Computed values

We ran r2SCAN shifted to the HSE06 gap on Sn2MgO5 (No. 63) and found that its onset of direct absorption at 1 per μm is 4.32 eV, its calculated onset above band gap is 0.72 eV, its onset of direct absorption at 10 per μm is 4.87 eV, its direct absorption at 589 nm is 0.00 per μm and its efficiency of an ideal solar cell 0.5 μm thick by direct absorption is 0.1 %.
When Pd12Fe3Cr (No. 123) is calculated with r2SCAN meta-GGA, the states at the Fermi level per eV per atom of its element (Cr 3d) is 1.21, the states at the Fermi level per eV per atom of its element (Fe 3d) is 0.44 and the states at the Fermi level per eV per atom of its element (Pd 4d) is 0.55.
When TiIrPdCu (F-43m) is calculated with r2SCAN meta-GGA, the volume is 14.0 Å³ per atom.
When LaMgIn3 (I-4m2) is calculated with r2SCAN meta-GGA, the unscreened plasma energy of free electrons is 3.85 eV, the least unscreened plasma energy over polarisations is 3.48 eV, the lowest plasmon is 11.42 eV, the sunlight absorbed by an opaque piece is 41 %, the daylight through a 10 nm film is 18 % and the width of hyperbolic range is 0.00 eV.
We ran r2SCAN+rVV10 on La6AuTe2 (P-62m) and found that its log moment slope with log volume is 4.30 and its hydrostatic bulk modulus is 47.5 GPa.
We ran r2SCAN meta-GGA on Ga6InY12 (No. 204) and found that its formation energy is -0.50 eV per atom.
We ran r2SCAN meta-GGA on Sn2In2Sr (No. 139) and found that its resistivity times mean free path along worst axis is 69.0 ×10⁻¹⁶ Ω m².
When MnRhPtZn (F-43m) is calculated with r2SCAN meta-GGA, the states at the Fermi level is 0.37 per eV per atom.
When UCu2Li2Te4 (No. 12) is calculated with r2SCAN+rVV10, the band centre from the Fermi level (filled shells, Te 5s) is -11.52 eV, the electrons per atom (filled shells, Te 5p) is 4.6 and the band centre from the Fermi level (filled shells, Te 5p) is -3.10 eV.
When Sm2Te5 (No. 63) is calculated with r2SCAN+rVV10, the reflectance (450 nm) is 35 %, the reflectance (550 nm) is 26 %, the reflectance (633 nm) is 53 % and the reflectance (650 nm) is 56 %.
When the 193Ir Mössbauer spectrum of Y5Ir3 (P63/mcm) is calculated with r2SCAN meta-GGA, the isomer shift against Ir metal (Ir) is 2.29 mm/s.
When CrPt2Zn (I4/mmm) is calculated with r2SCAN with spin–orbit coupling, the magnetic anisotropy constant is -3.82 MJ/m³ and the magnetic anisotropy energy is -1.4 meV per magnetic atom.
We ran r2SCAN shifted to the HSE06 gap on NaSbO2F2 (No. 14) and found that its refractive index at long wavelengths is 1.63, its electronic permittivity is 2.67, its refractive index at 589 nm is 1.65, its birefringence at long wavelengths is 0.051, its birefringence at 589 nm is 0.056 and its Abbe number is 43.
We ran r2SCAN meta-GGA on InIr5Mg2B2 (No. 127) and found that its mean Bader charge (Mg) is 1.66 e, its mean Bader charge (Ir) is -0.89 e, its mean Bader charge (In) is 0.71 e and its mean Bader charge (B) is 0.19 e.
We ran r2SCAN meta-GGA on Pd3SrSi (No. 74) and found that its nearest neighbours (Pd–Si) is 2.40 Å and its nearest neighbours (Sr–Pd) is 3.09 Å.
We ran r2SCAN meta-GGA on Zn7Au2Ag2 (No. 44) and found that its states at Fermi level with spin-orbit coupling is 0.21 per eV per atom.
We ran r2SCAN meta-GGA on monoclinic CdO2H2 and found that its electron mass (along c) is 0.33 m_e, its electron mass (along b) is 0.34 m_e and its electron mass (normal to the bc plane) is 0.34 m_e.
We ran HSE06 hybrid DFT on Pd4SbP (Cmc21) and found that its calculated band gap with spin-orbit coupling is 0.00 eV.
When CmF3 (P63/mmc) is calculated with r2SCAN meta-GGA, the sizes of spin moments (with spin-orbit coupling, Cm) is 6.30 μB and the net spin moment (with spin-orbit coupling) is 6.84 μB per formula unit.
We ran r2SCAN meta-GGA on PtErSi (No. 62) and found that its states at the Fermi level is 0.39 per eV per atom.
We ran r2SCAN meta-GGA on Y2RhAu (P4/mmm) and found that its interband ε2 (3 eV) is 7.3 and its interband ε2 (5 eV) is 9.3.
We ran r2SCAN meta-GGA on Pd3K4CsF12 (No. 204) and found that its volume is 18.6 Å³ per atom.
When RhBaS2 (No. 63) is calculated with r2SCAN+rVV10, the electrons per atom (filled shells, Ba 5p) is 6.0, the band centre from the Fermi level (filled shells, Ba 5p) is -12.75 eV, the electrons per atom (filled shells, Rh 4d) is 8.0, the band centre from the Fermi level (filled shells, Rh 4d) is -2.21 eV, the electrons per atom (filled shells, S 3p) is 4.9 and the band centre from the Fermi level (filled shells, S 3p) is -3.11 eV.
We ran r2SCAN+rVV10 on Bi2AuBa5O (No. 123) and found that its electrons per atom (filled shells, Ba 5p) is 5.9, its band centre from the Fermi level (filled shells, Ba 5p) is -14.30 eV, its electrons per atom (filled shells, Au 5d) is 9.9, its band centre from the Fermi level (filled shells, Au 5d) is -4.66 eV, its electrons per atom (filled shells, Bi 6s) is 1.8 and its band centre from the Fermi level (filled shells, Bi 6s) is -10.20 eV.